| Crystal | Symmetry | Case | Theory | Remark | Substitution energy [eV] |
|---|---|---|---|---|---|
| AgNO<sub>3</sub> | R-3c, rhombohedral | mercury substitutional on silver (Hg<sub>Ag</sub>), substituted fraction x = 1/6 | LDA | doubtful: it includes the strain energy of another functional's geometry | 0.8 |
| Zr<sub>5</sub>Te<sub>6</sub> | P-3m1, trigonal | yttrium substitutional on zirconium (Y<sub>Zr</sub>) (site 1 of 4), substituted fraction x = 1/15 | vdW-DF-cx | doubtful: it includes the strain energy of another functional's geometry | -0.6 |
| Ba5Ga5Sn | P-6m2 | Si substituting for Ga (3-fold site), 1 in 20 | SevenNet-0 (machine-learned potential) | - | 0.3 |
| Cd<sub>8</sub>S<sub>3</sub>Se<sub>5</sub> | P3m1, trigonal | arsenic substitutional on selenium (As<sub>Se</sub>) (site 2 of 5), substituted fraction x = 1/15 | PET-OMat-S (machine-learned potential) | - | 1.8 |
| LiCdInSe<sub>3</sub> | Cm, monoclinic | chlorine substitutional on selenium (Cl<sub>Se</sub>) (next to 1 Cd, 2 In and 1 Li), substituted fraction x = 1/18 | r2SCAN | doubtful | 0.5 |
| Mg<sub>2</sub>TaN<sub>3</sub> | C2/m, monoclinic | molybdenum substitutional on tantalum (Mo<sub>Ta</sub>), substituted fraction x = 1/6 | HSE06 | doubtful: it includes the strain energy of another functional's geometry | 3.3 |
| famatinite Cu<sub>3</sub>SbS<sub>4</sub> | I-42m, tetragonal | silver substitutional on antimony (Ag<sub>Sb</sub>), substituted fraction x = 1/4 | HSE06 | - | 2.8 |
| Y<sub>3</sub>Sc<sub>3</sub>RuBi<sub>2</sub> | P31m, trigonal | lead substitutional on bismuth (Pb<sub>Bi</sub>), substituted fraction x = 1/6 | r2SCAN+SOC | doubtful: it includes the strain energy of another functional's geometry | 0.3 |
| PtSbTe | P2<sub>1</sub>3, cubic | bismuth substitutional on platinum (Bi<sub>Pt</sub>), substituted fraction x = 1/8 | PBEsol | - | 2.2 |
| wurtzite-stannite Cu<sub>2</sub>ZnSnS<sub>4</sub> | - | niobium substitutional on tin (Nb<sub>Sn</sub>), substituted fraction x = 1/4 | GAM | doubtful: it includes the strain energy of another functional's geometry | 0.0 |
| Ru | - | substitutional gold dopant (Au<sub>Ru</sub>), substituted fraction x = 1/36 | r2SCAN | - | 1.2 |
| Al<sub>8</sub>C<sub>3</sub>N<sub>4</sub> | R-3m, rhombohedral | beryllium substitutional on aluminum (Be<sub>Al</sub>) (next to 3 C), substituted fraction x = 1/24 | OFR2 | doubtful: it includes the strain energy of another functional's geometry | 0.9 |
| Zn<sub>7</sub>S<sub>4</sub>Se<sub>3</sub> | R3m, rhombohedral | arsenic substitutional on selenium (As<sub>Se</sub>) (site 1 of 3), substituted fraction x = 1/9 | PBEsol | - | 1.9 |
| WMoS<sub>3</sub>Se | P-6m2, hexagonal | vanadium substitutional on tungsten (site 2 of 2), substituted fraction x = 1/6 | r2SCAN+D3(BJ) | - | -0.2 |
| Ti<sub>3</sub>Ru<sub>2</sub>Cu | P4/mmm, tetragonal | manganese substitutional on copper (Mn<sub>Cu</sub>), substituted fraction x = 1/4 | r2SCAN | - | -0.2 |
| TiS<sub>2</sub> | I4<sub>1</sub>/amd, tetragonal | tin substitutional on titanium (Sn<sub>Ti</sub>), substituted fraction x = 1/8 | LDA | doubtful: it includes the strain energy of another functional's geometry | 3.5 |